[HSE] Mg2Pb2Se3Te [P1], (010)-oriented surface, film 10.4 angstroms in thickness: mean distance to the nearest neighbour = 2.675 Å, distance between the film's outermost nuclei = 9.133 Å, shortest distance between two atoms = 2.428 Å
[HSE] ordered CdS0.8Se0.2 [I-4], (100)-oriented surface, film 9.3 angstroms in thickness: mean distance to the nearest neighbour = 2.429 Å, distance between the film's outermost nuclei = 8.996 Å, shortest distance between two atoms = 2.327 Å